Ru(dmpd)2* → Ru(CH3C(CH)CHC(CH2)CH3)(dmpd)* + H* on Ru(0001) at 3.8 NH per nm² precoverage, 1.59 nm² cell, dmpd: 2,4-dimethylpentadienyl
functional: RPBE//rev-vdW-DF2
remark: any barrier to entering the layer is left out
energy of the transition state relative to the gas-phase reactant: 2.09 eV

rock salt MgO, pair made of interstitial H and Al at the Mg position, charge 0, Cs symmetry, local vibrational mode: the highest of 4
functional: DFT (r2SCAN)
isotope shift of the harmonic wavenumber (D in place of the defect's H): -524.5 cm-1
harmonic H/D wavenumber ratio (D in place of the defect's H): 1.395

CH3F* dissociation to CH3* and F* on NiSi(010) with mixed Ni/Si termination (indexed with b < a < c)
functional: harmonic transition-state theory on RPBE//rev-vdW-DF2
remark: a structure isn't fully relaxed
log10 of the backward rate constant in s⁻¹ (300 °C, per site at unit coverages): -13.0
log10 of the reaction probability per collision from the gas (300 °C): -8.3

wurtzite GaN, pair made of Mn at the Ga position and In at the Ga position, charge +2, spin 1, about C1 symmetry, nucleus: Mn with 4 N at 1.78 to 1.82 Å, part of the defect and with the most spin
functional: r²SCAN on HSE06 geometries
remark: transition-metal guests' couplings missed their lab check; the orbital term is left out, and may be large
isotropic ⁵⁵Mn hyperfine coupling a: -57.2 MHz
axial ⁵⁵Mn hyperfine coupling b (A∥ = a + 2b): 2.05 MHz

rhombohedral BaO3Ti, Ag at the Ti position
functional: hybrid DFT (HSE06)
remark: less sure for a partly filled d or f shell; the host's gap is unsure
transition level above valence band (+1/-1): 0.77 eV
transition level below conduction band (+1/-1): 3.39 eV
transition level above valence band (-1/-2): 1.25 eV
transition level below conduction band (-1/-2): 2.91 eV
transition level above valence band (-2/-3): 1.97 eV
transition level below conduction band (-2/-3): 2.18 eV

Al(C2H5)3 on Al/Rh-terminated RhAl(110) with 5.9 preadsorbed Cl atoms/nm², in-plane cell area 1.01 nm²
functional: rev-vdW-DF2
remark: the layer rearranges into a higher form than its reference, and a lower one may exist; it may split as it lands
shortest bond from adsorbate C to surface Rh: 2.25 Å
longest Al-C bond length within the adsorbate: 2.42 Å
longest C-C bond length within the adsorbate: 1.54 Å

wurtzite AlN, pair made of an Al-site vacancy and C at the N position, μ_tot(q = -1) = 1 μB, μ_tot(q = -2) = 0 μB
functional: DFT (r2SCAN)
remark: one charge is never the lowest (negative U); such values missed their lab check
emission width at 0 K (electron capture at charge -1): 0.49 eV
emission width at 0 K (hole capture at charge -2): 0.42 eV

Si0.5Ge0.5(100)(2×1) surface with one hydrogen atom bonded to each end of every dimer, surface Ge atom (bonded to H, Si and Ge, and to C of the adsorbate; 0.1 Å above the adsorbate-free surface's top heavy atom) beside intact adsorbed CH2, adsorbate coverage of 0.82 per nm²
functional: r²SCAN+rVV10
remark: one random arrangement of the alloy; partly dissociated, with a bond stretched by over 18%; at best metastable, as a reacted form is lower; a bond of the surface opens
bond length Ge-H: 1.54 Å
bond length Ge-Si: 2.40 Å
bond length Ge-Ge: 2.44 Å
bond length Ge-C (to the adsorbate): 1.99 Å

amorphous In-Ga oxide (In:Ga = 1:2), Ga atom (bonded to 6 O; 3.86 Å from the defect) at an O vacancy (charge 0; the missing O was bonded to 2 In and 1 Ga; nearest metals In at 1.6 Å, Ga at 1.8 Å, In at 2.7 Å, Ga at 3.0 Å and Ga at 3.3 Å)
functional: DFT (r2SCAN)
remark: not checked against measurements; a learned potential made the glass; with the core hole its sign may differ
initial-state Ga 1s binding-energy shift (relative to its element's mean in the defect-free film): -0.26 eV
initial-state Ga 1s binding-energy shift (relative to the same atom without the defect): -0.13 eV

h-BN (space group P63/mmc), Al on B's site next to O on N's site, at the measured lattice, charge 0, spin 1/2, about Cs symmetry, nucleus: B with 3 N at 1.44 to 1.45 Å, 2.56 Å from the atom with the most spin, mean of 2 alike
functional: hybrid DFT (HSE06)
remark: in a test radical the isotropic part was over 25% off the all-electron value
principal ¹¹B hyperfine value (smallest in size): -0.54 MHz
principal ¹¹B hyperfine value (middle in size): 1.59 MHz
principal ¹¹B hyperfine value (largest in size): -3.03 MHz
core-polarization part of the isotropic ¹¹B hyperfine coupling: -1.82 MHz

Si3N4 on the polar faces of GaN, N atom (bonded to 3 Ga at 1.81 to 1.89 Å; 2.7 Å from the defect's centre; 1.2 Å into the GaN from the interface at the N face (000-1) of GaN) at an N vacancy (charge +3; 3.3 Å into the GaN from the interface at the N face (000-1) of GaN) in a stack
functional: hybrid DFT (HSE06)
remark: one small model of the interface
intrinsic-atomic-orbital (IAO) charge of N (ground state): -0.87 e

the aqueous cleavage of the Al-O bond of Al(OH)F(H2O)-OAl(OH)2(H2O) (a cluster model of Al2O3) by HF with H3O⁺, 3 further explicit waters, etchant at 1 mol/L, its parts already together, a path on which the metal first binds the new group
functional: ωB97M-V/C-PCM//B3LYP-D4
remark: this method missed its lab check; the metal has fewer neighbors than in many solids, so may react far more easily than its film; the metal may hold too few waters; ωB97M-V's barriers on metals are below measured ones; forms with a further bridge, which can be much lower, were left out
Gibbs energy barrier at 25 °C (largest rise from the reactants or any minimum reached first): 37.1 kJ/mol
log10 of the Eyring rate per bond in s⁻¹ (25 °C, 1 mol/L of preassociated etchant): 6.3